First-principles data

| Crystal | Space group | Case | Functional | Lattice constant a [Å] | Lattice constant c [Å] | Density [g/cm³] | Mean distance to the nearest neighbour [Å] | Shortest distance from I to its first shell of neighbours [Å] | Longest distance from I to its first shell of neighbours [Å] |
|---|---|---|---|---|---|---|---|---|---|
| AgCu2I4 | P-42m, #111 | (110)-plane biaxial strain: +1% | r2SCAN meta-GGA | 5.991 | 6.422 | 5.351 | 2.625 | 2.593 | 2.803 |